Calculated properties

| crystal | functional | remark | upper bound on log10(k∞/s⁻¹) at 200 °C | upper bound on log10(k∞/s⁻¹) at 300 °C | upper bound on log10(k∞/s⁻¹) at 400 °C |
|---|---|---|---|---|---|
| gas-phase reaction Zr(tBu)Cl3 → ZrCl3 + tBu | a collision-limit estimate on ωB97M(2)//PBE0-D3(BJ) | not checked against measurements | -9.0 | -4.0 | -0.5 |